r2SCAN+rVV10 predicts that Cd2Cl8NaSc (space group P2/m, #10) has a volume of 24 Å³ per atom.
r2SCAN+rVV10 gives Cl6Rb2Rh (space group Fm-3m, #225) a volume of 26 Å³ per atom.
r²SCAN gives AuOTi2Zr (space group P4/mmm, #123) a volume of 15 Å³ per atom.
r2SCAN+rVV10 predicts that GeTe4Ti (space group Cmc2_1, #36) has a volume of 28 Å³ per atom.
r²SCAN gives C3N3Sb2Ti8 (space group P-3m1, #164) a volume of 12 Å³ per atom.
r²SCAN gives MnPt2Sr2 (space group Immm, #71) a volume of 24 Å³ per atom.
r²SCAN predicts that Ag9Al2Zn (space group P4/mmm, #123) has a volume of 17 Å³ per atom.
r2SCAN+U gives CdPaPuO6 (space group P42nm) a volume of 15 Å³ per atom.